gaseous BMe2F⁺, doublet, cation of: fluorodimethylborane | ωB97X-D3(BJ) | B partial atomic charge (Hirshfeld): 0.40 e | Hirshfeld charge q(CH3) of each methyl ligand: 0.31 e | F partial atomic charge (Hirshfeld): -0.02 e | unpaired spin population on boron from Hirshfeld analysis: 0.17 | sum of Hirshfeld atomic spin populations within each CH3 ligand: 0.38 | unpaired spin population on fluorine from Hirshfeld analysis: 0.06
bare W(110), reaction Hf(MeCp)2Me(OMe) → Hf(MeCp)2(OMe)* + Me* (Hf(MeCp)2Me(OMe) = methoxo(methyl)bis(methylcyclopentadienyl)hafnium), 1.13 nm² cell | optB88-vdW//r2SCAN+rVV10 (remark: r2SCAN+rVV10 missed its lab check on barriers; a lower path may exist; crowded by its periodic images; the adsorbed molecule has a nearly broken bond; the saddle may be that of another motion) | activation barrier from the adsorbed state: 0.02 eV
β-Si3N4(0001) with 6.0 OH and 6.0 NH per nm², reaction Ru(PhEt)(Et-chd) → Ru(PhEt)* + Et-chd (Ru(PhEt)(Et-chd) = (1-ethyl-1,4-cyclohexadiene)(ethylbenzene)ruthenium), 1.50 nm² cell | rev-vdW-DF2//r2SCAN+rVV10 (remark: r2SCAN+rVV10 missed its lab check on barriers; a lower path may exist; from a constrained structure, not a true saddle; the slab has a lower form) | activation barrier from the adsorbed state: 2.95 eV | ΔE_TS (vs. separated reactants): 2.19 eV
amorphous indium gallium zinc oxide with an atomic ratio of In:Ga:Zn = 1:2:1, O atom (bonded to 3 In; to 4 In without the defect; 3.20 Å from the defect) at an O vacancy holding one H (charge +1; as H on metal; the missing O was bonded to 3 In and 1 Ga; nearest metals In at 1.9 Å, In at 2.5 Å, In at 2.6 Å, Ga at 2.7 Å and Zn at 3.0 Å) | LAK on r2SCAN geometries (remark: such values missed their lab check; a learned potential made the glass; includes a lasting rearrangement of the glass) | oxygen-17 quadrupolar coupling C_Q: 2.82 MHz
solid Al(C4H11N)(Me)Cl2 (C4H11N has SMILES CC(C)(C)N), crystalline molecular solid of P212121 symmetry, 4 formula units per primitive unit cell | PBE0-D4//rev-vdW-DF2 (remark: the same calculation in rev-vdW-DF2 missed its lab check on differences between like compounds) | electronic energy change on sublimation (no vibrational terms): 105.7 kJ/mol | subl. enthalpy (298 K): 100.7 kJ/mol | D4 dispersion contribution to the static sublimation energy: 76.5 kJ/mol
gas-phase reaction HfCp2Cl2 + HF → HfCp2FCl + HCl | ωB97M-V//PBE0-D3(BJ) | reaction enthalpy change, ΔH_rxn (298 K): -12.4 kJ/mol | Gibbs free energy change of the reaction at 298 K and 1 bar: -16 kJ/mol | Gibbs free energy change of the reaction at 500 K and 1 bar: -18 kJ/mol | Gibbs free energy change of the reaction at 700 K and 1 bar: -21 kJ/mol
amorphous indium gallium zinc oxide with an atomic ratio of In:Ga:Zn = 2:1:2, Zn atom (bonded to 4 O; 3.08 Å from the defect) at an O vacancy (charge 0; the missing O was bonded to 1 In and 3 Zn; nearest metals Zn at 1.5 Å, Zn at 1.6 Å, In at 2.0 Å, Zn at 3.1 Å and Ga at 3.6 Å) | r²SCAN (remark: not checked against measurements; a learned potential made the glass; with the core hole its sign may differ) | initial-state zinc 1s core-electron binding energy minus its mean value in the film without defects: 0.04 eV | initial-state Zn 1s core-level shift (CLS) from the same atom's binding energy in the pristine structure: 0.07 eV
SrSn₄ (Cmcm), DFT-r2SCAN optimised structure, a_0 < c_0 < b_0 | LAK | mean Fermi velocity v_F: 9.09 ×10⁵ m/s
amorphous InGaZnO4, O atom (bonded to 1 In, 1 Ga and 1 Zn; 3.05 Å from the defect) at interstitial H (charge -1; as H on metal; nearest metals Zn at 1.6 Å, Zn at 1.7 Å, Ga at 2.5 Å, Ga at 2.8 Å and In at 3.5 Å) | HSE06 on r2SCAN geometries (remark: such values missed their lab check; a learned potential made the glass; usually not the lowest form at this charge; includes a lasting rearrangement of the glass) | oxygen-17 quadrupolar coupling C_Q: 3.94 MHz
aqueous cleavage of the Si-O bond of Si(OSiH3)2(SiH3)-OSiH3 (a cluster model of silicon's native oxide) by water (helped by H3PO4), 3 more waters included explicitly, 1 mol dm⁻³ etchant, proceeds directly with no adduct | r2SCAN-D4/SMD//B3LYP-D4 (remark: this method missed its lab check; the change with temperature is unreliable) | lg(k/s⁻¹) per bond from Eyring theory at 80 °C and c(etchant) = 1 mol/L: -2.5 | lg(k/s⁻¹) per bond from Eyring theory at 160 °C and c(etchant) = 1 mol/L: -1.8
amorphous Si2N2O with 1.7 NH2, 3.4 OH and 3.4 NH per nm², reaction N-H* + MoCl5 → N-MoCl4* + HCl at a full inhibitor layer of (dimethylamino)trimethylsilane (bound by SiMe3(NMe2) + H* → SiC3H9* + C2H7N; 2.5 per nm²), 1.18 nm² cell, gas at 10 Pa | transition-state theory on rev-vdW-DF2//r2SCAN+rVV10 (remark: not checked against measurements; its edge-sharing tetrahedra may be unusually reactive; one patch of a glass that a learned potential made; the slab has a lower form; with estimated vibrations) | Arrhenius parameter E_a for the rate constant from the adsorbed state at 400 °C: 0.63 eV | base-10 logarithm of the unimolecular rate constant from the adsorbed state in s⁻¹ at 400 °C: 4.9 | log10 γ (γ = reaction probability per collision) at 400 °C: -8.8
RhH(CO)₂* + H* -> Rh(CO)₂* + H₂* on Rh (111) | optB88-vdW//rev-vdW-DF2 (remark: the same calculation in rev-vdW-DF2 missed its lab check; the barrier may be too low, as DFT didn't follow the whole path) | ΔE‡ from the separately adsorbed reactants: 1.00 eV
gaseous CrO2(OH), name: hydroxodioxochromium | ωB97M-V//ωB97X-D3(BJ) | Cr 3d character of the orbital vacated on vertical ionization: 66 % | O 2p character of the orbital vacated on vertical ionization: 22 % | Cr 4s character of the orbital vacated on vertical ionization: 8 % | root-mean-square (RMS) radius of the orbital from which the electron is removed in vertical ionization: 1.1 Å
gaseous NMe2Pr, name: N,N-dimethylpropylamine | binary-encounter-Bethe (BEB) theory on Hartree-Fock orbitals with an ωB97M-V threshold (remark: not checked against measurements) | electron energy at which the ionization cross section peaks: 76 eV
the gas-phase dissociation CH3CHF2⁺ → CH3CF2⁺ + H, parent molecule: 1,1-difluoroethane | ωB97M-V//ωB97X-D3(BJ) (remark: not checked against measurements) | D(0 K): 0.35 eV
the reaction Ir(MeCp)(chd)(g) + 3/16 chd(g) → Ir(s) + cyclo[C(CH2)CHCHCHCH](g) + C6H6(g) + 9/8 CH4(g), chd: 1,3-cyclohexadiene | ωB97M(2) with measured sublimation enthalpies (remark: the same calculation in ωB97M-V missed its lab check) | reaction enthalpy at 298 K: 0.60 eV
elementary step W(CH₂)* → W* + CH₂* on the Si-terminated (112) surface of the tetragonal polymorph of WSi₂ | optB88-vdW//rev-vdW-DF2 (remark: this method puts whole depositions too far uphill; the surface itself rearranges) | energy change of the surface reaction, each species adsorbed on its own: 0.43 eV
aqueous-phase hydrolysis of the Si-O linkage by water in the Si(OH)F₂-OSi(OH)₃ cluster representing SiO₂, pure water, 3 explicit water molecules added, via the associative pathway | PBE0-D3(BJ)/SMD//B3LYP-D4 (remark: this method missed its lab check) | Int3 adduct free energy vs. free reactants (25 °C): 33.3 kJ/mol | relative Gibbs energy of TS4 (Si-O bond breaking, 25 °C, separated reactants set to zero): 38.9 kJ/mol | Gibbs free energy change from the separated reactants to the product complex at 25 °C: 5.8 kJ/mol
the aqueous reaction B(OH)2(NHBH2) + HF → BH2(NH2) + BF(OH)2, undissociated molecules at 1 mol/L in pure water, no explicit solvent | r2SCAN-D4/SMD//B3LYP-D4 (remark: ωB97M-V favors borates' fluorination far too much, to judge by measurements; the continuum hydrates HF too weakly) | ΔG_rxn at 25 °C: -64.5 kJ/mol
vapor-phase elimination of atomic F from XeF₃ to give XeF₂ | B2GP-PLYP-D3(BJ)//ωB97X-D3(BJ) (remark: not checked against measurements) | bond cleavage energy at 0 K: -0.02 eV
one sodium atom on an unsupported 1H-NbS₂ monolayer with a pair of sulfur vacancies stacked directly above one another in the two faces | RPBE on rev-vdW-DF2 geometries (remark: not checked against measurements; a trap on the path costs more to leave) | activation energy for penetration of the sheet from the site where it lands: 2.84 eV
hydroxylated monoclinic ZrO2(-111), with 4.5 bridging OH per nm², inhibitor layer of butanal (bound by butanal + H* → C4H9O*), 1.33 nm² cell | r2SCAN+rVV10 (remark: this method missed its lab check on layers' densities and losses) | saturated surface coverage, with filling stopped when sites run out or the energy gain per further molecule is more than 0.5 eV below that of the first: 3.0 molecules per nm²
the aqueous cleavage of the Nb-O bond of NbO(OH)2-ONbO(OH)2 (a cluster model of Nb2O5) by HCl, 3 further explicit waters, etchant at 1 mol/L, its parts already together, a path on which the metal first binds the new group | ωB97M-V/C-PCM//B3LYP-D4 (remark: this method missed its lab check; includes the metal's uptake of water; the metal may hold too few waters; forms with a further bridge, which can be much lower, were left out) | ΔG_RC relative to isolated reactants (T = 25 °C): -66.1 kJ/mol | Gibbs free energy of the first transition state (Nb-Cl bond formation) relative to the separated reactants at 25 °C: -26.8 kJ/mol | Gibbs free energy of the first intermediate (bond intact, new non-water ligand on the metal) relative to the separated reactants at 25 °C: -87.2 kJ/mol | ΔG‡ of TS2 (2 H transfers) measured from the separated reactants at 25 °C: -19.1 kJ/mol | Gibbs energy of the 2nd intermediate with respect to the infinitely separated reactants at 25 °C (bond retained, new group other than water coordinated to the metal): -51.7 kJ/mol | G_rel of the 3rd TS (Nb-O bond-breaking step, T = 25 °C, zero at isolated reactants): -7.5 kJ/mol
prereaction complex for the ligand exchange ReF₆(g) + Al(CH₃)₃(g) → Re(CH₃)F₅(g) + Al(CH₃)₂F(g), spin-1/2 state | PW6B95-D3(BJ)//ωB97X-D3(BJ) (remark: not checked against measurements; strong spin-orbit coupling is left out) | H_rel (298 K, separated reactants as zero): -26.2 kJ/mol